Formula	Space group	Case	experiment	Functional	Remark	Result
C$_{2}$H$_{7}$N$_{3}$S$_{2}$	P$\bar{1}$	-	-	rVV10	doubtful	orientationally averaged effective hole mass (harmonic average) 3.874 mₑ
Ag$_{2}$SnGeSi$_{2}$P$_{6}$	P1	P1 configuration, 57% heteroatomic pairs	-	r2SCAN	-	configurational energy relative to the ordered P1 structure containing 71% unlike pairs 1.127 meV atom⁻¹
MoMnF$_{5}$	C2/c	-	-	rMS-RPBEl	-	maximum atom-resolved spin moment 4.605 μ_B
cobalt digermanide	Cmce	uniaxially strained by +2% along [100]	-	PBEsol	-	near-Fermi-level density of states (DOS, window half-width ≈ 0.4 eV) 0.449 states/eV per atom; energy relative to the unstrained structure 3.324 meV atom⁻¹; uniaxial stress σ (positive in tension) 3.868 GPa
Ta$_{3}$TiRh$_{4}$Cu$_{16}$	P$\bar{4}$3m	-	-	r2SCAN	-	unit cell dimension a 6.710 angstrom; mass density 11.10 g/cm3; average nearest-neighbor distance 2.495 angstrom; shortest Ta nearest-neighbour distance 2.782 angstrom; distance from tantalum to the furthest atom in its first coordination sphere 2.894 angstrom
Sc$_{4}$Mn$_{2}$Fe$_{2}$Si$_{3}$Ge	Pm	under biaxial strain of -3% in the (010) plane	-	PBEsol	-	magnetization M 0.44 Bohr magnetons per atom
WSe3O12	C2	+1% uniaxial strain along [001]	-	HSE06	-	unit cell dimension a 9.596 angstrom; cell parameter along the b axis 7.876 angstrom; c 4.616 angstrom; mass density 6.638 g/cm3; average nearest-neighbor distance 1.786 angstrom; shortest O nearest-neighbour distance 1.724 angstrom
C$_{5}$FeS$_{5}$	C2/c	pressure: 6 GPa	-	r2SCAN+rVV10	-	orientationally averaged effective hole mass (harmonic average) 1.121 mₑ
B$_{6}$P$_{3}$BiSb$_{2}$	P3m1	-	-	PBEsol	-	E$_{form}$ 0.23 eV atom⁻¹
CsGeTaS$_{5}$	P$\bar{1}$	-	CsGeTaS5 (triclinic): band gap = 1.99 eV	HLE16	-	calculated bandgap energy 1.21 eV
Ag$_{9}$Al$_{5}$Si	R3	-	-	r2SCAN+rVV10	-	near-Fermi-level density of states (DOS, window half-width ≈ 0.4 eV) 0.212 states/eV per atom
Au$_{2}$InBi$_{2}$	P6$_{3}$/mmc	pressure: 8 GPa	-	PBEsol	-	near-Fermi-level density of states (DOS, window half-width ≈ 0.2 eV) 0.318 states/eV per atom
Hf2TiSiO8	Cmm2	-	-	mBJ	doubtful	CBM effective mass 3.53 mₑ
Cs$_{2}$PbHgCl$_{6}$	Fm$\bar{3}$m	uniaxially strained by -2.4% along [111]	-	HSE06	-	average volume per atom 33.3 A^3/atom
Ag$_{3}$AuZn$_{2}$O$_{8}$	P$\bar{1}$	-	-	PBEsol	-	average volume per atom 11.6 A^3/atom
zirconium titanate	P$\bar{4}$2$_{1}$m	uniaxially strained by +2% along [001]	-	LDA	doubtful	CBM effective mass 1.17 mₑ